Calculated properties

According to LDA, (Nd, Al) co-substituted perovskite CaTiO3 (1 Nd on Ca sites and 1 Al on Ti sites per 8 formula units) (one special quasirandom structure, stress-free, space group P1, pseudo-cubic axes ordered a ≤ b ≤ c) (remark: not checked against measurements) has an a-axis length of 3.758 Å, a lattice constant b of 3.764 Å, a c-axis lattice constant of 3.772 Å and a V per formula unit of 53.35 Å³.
At the r2SCAN level, an O atom (bonded to 1 In and 3 Ga; to 1 In and 2 Ga without the defect; 2.36 Å from the defect) at an O vacancy (charge +2; the missing O was bonded to 3 In and 1 Ga; nearest metals In at 2.4 Å, In at 2.5 Å, In at 2.5 Å, Ga at 2.5 Å and Ga at 3.2 Å) in amorphous In-Ga-Zn-O (In:Ga:Zn = 1:4:1) (remark: not checked against measurements; a learned potential made the glass; includes a lasting rearrangement of the glass; without the cell's charged background, about 0.2 eV higher per unit of positive charge; with the core hole its sign may differ) shows an initial-state O 1s binding energy relative to the average for oxygen in the defect-free film of 0.17 eV and an O 1s BE shift (initial state only, same atom, defective minus pristine) of 0.46 eV.
According to ωB97M-V//r²SCAN+rVV10, RuCp2 adsorbed on α-cristobalite SiO2(101) with 4.9 Si-H per nm² (non-dissociative adsorption, θ = 0.61 nm⁻²) (remark: not checked against measurements) has an adsorbate binding energy E_b (more negative = stronger binding) of -0.53 eV.
At the TASK on r²SCAN geometries level, crystalline GaAlAs2 (P-4m2) with 3.4×10²⁰ cm⁻³ of Si impurities at 3.12% Ga-site occupancy (ordered alloy, neutral dopants in a periodic supercell, undoped r2SCAN lattice parameters, without SOC) (remark: the same calculation in HSE06 missed its lab check; the band is ill-defined at some k-points; the sampled k-points may miss some valleys) shows a Fermi level position with respect to the valence band edge (E_F − E_v) of 2.284 eV, an electron effective mass from the plasma frequency of 0.287 m₀ and a ħω_p of 1.28 eV.